[GGA-PBEsol] RhAuCuZn(110) surface [F-43m, no. 216], 6.4 Å thin film: theoretical band-gap energy = 0.00 eV
[MACE-MPA-0 (machine-learned potential)] Mg2CuInSe4 [Cm, no. 8], substitutional Zn on the In site, 1 of 6 replaced: energy of substitution = -0.13 eV
[HSE] IrPt3Sb8 [R-3], Bi substituting for Sb (next to 3 Pt and 1 Sb), 6.25% Bi: density of states within about 0.4 eV of the Fermi energy = 0.321 states/eV per atom
[GGA-PBEsol] La3FeC3(001) surface [Cmcm, no. 63], 5.4 Å thin film: surface formation energy = 0.93 J m⁻²
[GGA-PBEsol] KLaSSe(11-20) surface [R3m, no. 160], 8.6 Å thin film: ionisation energy = 4.46 eV
[GGA-PBEsol] Nb5Ru6Pt(001) surface [Immm, no. 71], 19.0 Å thin film: surface formation energy = 2.74 J m⁻²
[optB88-vdW] Ti3Rh2NiGaAl2 [Amm2, no. 38], neutral Ni-on-Ti antisite defect (site 2 of 2), pure-element reservoirs, 27-atom supercell (remark: doubtful: it includes the strain energy of another functional's geometry): E_form = 1.37 eV
[r²SCAN] AgBiW2O8 [C2/m, no. 12], neutral vacancy on the O sublattice (site 2 of 5), supercell size: 24 atoms: mean outward displacement of first-shell atoms from the defect site = -0.280 Å, maximum change in position of a host atom = 1.289 Å
[HSE] In3Ga3Al2N8 [Pm, no. 6], neutral vacancy on the N sublattice (site 8 of 8), pure-element reservoirs, 32-atom supercell (remark: doubtful: it includes the strain energy of another functional's geometry): E_form = 3.28 eV
[HSEsol+SOC] CaLa2Zn [Immm, no. 71]: density of states within about 0.2 eV of the Fermi energy = 0.709 states/eV per atom, Fermi velocity averaged over the Fermi surface = 4.108 10⁵ m/s
[HSE] Nb3Co4Ag [C2/m, no. 12]: density of states within about 0.4 eV of the Fermi energy = 0.447 states/eV per atom, electron spin polarization in an energy window around E_F = 24.72 %, maximum spin magnetic moment on a single atom = 1.658 μ_B
[SevenNet-l3i5 (machine-learned potential)] Ca5MgTe4S2 [C2/m, no. 12] (remark: doubtful: the cell and its end members may not have kept one structure): ΔE_mix vs. C2/m Ca5MgS6 and C2/m Ca5MgTe6 = 42.23 meV atom⁻¹
[rMGGAC] Mg2Al2S2Se3 [P-3m1, no. 164], two-dimensional structure, 1-layer slab: ionisation energy = 5.21 eV
[r2SCAN+rVV10] Mo2V2S7Se [P3m1, no. 156]: density of states within about 0.4 eV of the Fermi energy = 0.158 states/eV per atom, electron spin polarization in an energy window around E_F = -54.40 %, maximum spin magnetic moment on a single atom = 0.949 μ_B
[HSE] TiV3C2P2(11-20) surface [P3m1, no. 156], 7.6 Å thin film: theoretical band-gap energy = 0.00 eV
[r²SCAN] Co5Pd3(11-20) surface [R3m, no. 160], 6.5 Å thin film: workfunction = 4.47 eV